Calculations on the dissociation of adsorbed AlH(CH3)2 into adsorbed Al(CH3)2 and adsorbed H on the Al-terminated (100) surface of RuAl precovered with 3.1 cyclopentadienyl (Cp) per nm² (slab area 1.61 × 10⁻¹⁴ cm² per cell) with r2SCAN+rVV10//rev-vdW-DF2 (remark: the same calculation in rev-vdW-DF2 missed its lab check on clean surfaces' barriers; it binds differently on the clean surface; the clean surface's cell may differ in width) yield a transition-state energy relative to that on the clean surface, both referenced to the gas phase of 0.67 eV.

With HISS, we obtain for Si DB with Si_2O backbonding near the HfSiO4/Si(001) interface (0.7 Å into the Si from interface 1, the upper (001) face of Si against HfSiO4, total charge 0, reaction: Si-H + HCl → Si-Cl + H2) (remark: one path at one site in one model; not checked against measurements) a forward activation energy of 0.83 eV.

With r²SCAN, we obtain for the Co_Cu–S_Cu defect pair in Cu (Fm-3m, cubic) (separated by 4.39 Å, their lattice sites by 4.37 Å, 2 host atoms adjacent to both, 108-site supercell) (remark: a lower filling of the d orbitals may be missing) a Co magnetic moment of 1.87 μ_B and a S magnetic moment of 0.00 μ_B.

With LAK on r2SCAN geometries, we obtain for a Zn atom (neighbours O at 1.92, 1.95, 2.05 and 2.15 Å; nearest metal Ga at 2.95 Å; 5.34 Å from the defect) at an O vacancy holding one H (charge 0; as H on metal; the missing O was bonded to 3 Ga; nearest metals Ga at 2.2 Å, Ga at 2.3 Å, Ga at 2.4 Å, Ga at 2.7 Å and Zn at 3.0 Å) in amorphous Ga-Zn mixed oxide with a molar Ga-to-Zn ratio of 2:1 (remark: not checked against measurements; a learned potential made the glass; the isotropic part lacks core polarization; this form is never the stable one in HSE06) a ⁶⁷Zn Fermi contact coupling constant of 5.3 MHz, a principal value of A(⁶⁷Zn) with the smallest magnitude of 5.0 MHz, an intermediate-magnitude ⁶⁷Zn A-tensor principal component of 5.2 MHz and a largest-magnitude principal value of the ⁶⁷Zn hyperfine tensor of 5.6 MHz.

Calculations on an O atom (bonded to 3 Zr at 2.10 to 2.17 Å; 3.0 Å into the amorphous ZrO2 from the electrode's outer plane) in a stack of a-ZrO2 with Pt(111) top and bottom electrodes with r2SCAN ΔSCF (remark: atoms' shifts narrowly missed their lab check; one small model of the interface; the oxide's binding energies are probably too high) yield an O 1s BE (vs. EF, calibrated to one measured line) of 529.39 eV.

With PBEsol on r2SCAN geometries, we obtain for interstitial Ni in amorphous Si4O5N2 (charge state 0, averaged over cells) (remark: not checked against measurements; a learned potential made the glass; a saddle is unconfirmed) a migration barrier over 10 Å from the lowest-energy site of 2.36 eV.

Calculations on the Be_Ga–S_O pair in beta-Ga2O3 (C2/m, monoclinic) (charge -1, on the Ga site with 4 O at 1.84 to 1.87 Å and the O site with 3 Ga at 1.84 to 1.94 Å, atom: S with 1 Be at 2.13 Å and 2 Ga at 2.25 to 2.26 Å, part of the defect) with PBEsol ΔSCF on r2SCAN geometries (remark: such values missed their lab check, which had only other elements) yield a S 2p core-level binding energy shift relative to substitutional S on the O site in charge state 0 of -0.97 eV.

Calculations on the ligand transfer F* + AlH(CH3)2 → H* + AlF(CH3)2, which hands H to a top In atom (originally bonded to 3 O and 3 F) on fluorinated bixbyite In2O3(111), with 3.4 F per nm² (1.78 nm² cell) with r2SCAN+rVV10 (remark: the reagent may bind far more strongly at the surface's O) yield a ZPE correction to Ea (from the adsorbed state) of -0.04 eV and a ΔZPE_ads (before reaction) of 0.1 eV.